1. Ba3ZnAs2O (space group P4/mmm), at 2 GPa: r2SCAN hole effective mass (harmonic mean over directions) 0.314 mₑ, median optical transition energy 4.313 eV
2. MgZnGeSiAs4 (space group I-4), +2.4% uniaxial strain along [110], other dimensions held: HSE06 calculated band-gap energy 1.54 eV
3. NiAgCu6 (space group P2/m): LDA density of states within about 0.2 eV of the Fermi energy 0.364 states/eV per atom
4. MgTaRu2 (space group Fm-3m): PBEsol compression modulus 218 GPa
5. Ba2Bi2O5 (space group Ima2), -3% biaxial strain in the (001) plane: HSE06 lattice parameter along the a axis 15.53 Å, unit-cell parameter b 6.383 Å, c-axis lattice parameter 6.920 Å, density ρ 7.482 g cm⁻³, average nearest-neighbor distance ⟨d_NN⟩ 2.182 Å, shortest bond length from Bi to its first coordination sphere 2.035 Å
6. VNi8 (space group I4/mmm): PET-OMat-S (machine-learned potential) (remark: without LO-TO splitting) top zone-centre optical mode 277 cm^-1
7. Ni7Co (space group R-3m): r2SCAN magnetic moment per atom 0.80 μB per atom
8. Hf2ZrNi4Si4 (space group Immm), +1% uniaxial strain along [001]: MACE-MPA-0 (machine-learned potential) strain energy per atom 1.368 meV/atom, uniaxial stress (+ tensile, − compressive) 3.055 GPa
9. Fe2GaAsO6 (space group R3): PBE+U highest spin moment of any atom 4.250 μ_B
10. YTaN2O (space group P4mm), at 10 GPa: HSE06 lattice parameter along the a axis 3.926 Å, c-axis lattice parameter 4.083 Å, density ρ 8.281 g cm⁻³, average nearest-neighbor distance ⟨d_NN⟩ 2.007 Å
11. KTlI2 (space group R-3m): r2SCAN compression modulus 14 GPa
12. ordered Ta0.5Nb0.5Ir5 (space group C2/m): r2SCAN enthalpy of formation -0.43 eV/atom
13. MnRh2Ge4 (space group P4/mmm): PBEsol enthalpy of formation -0.26 eV/atom
14. HgMg2Te3 (space group Imm2): AM05 volume 34.9 Å³ per atom
15. VSn2Se6 (space group P-31m): r2SCAN+rVV10+SOC (remark: not the ground state; doubtful) density of states within about 0.2 eV of the Fermi energy 0.411 states/eV per atom
16. H-phase Ti2AlN: MACE-MPA-0 (machine-learned potential) volume 13.2 Å³ per atom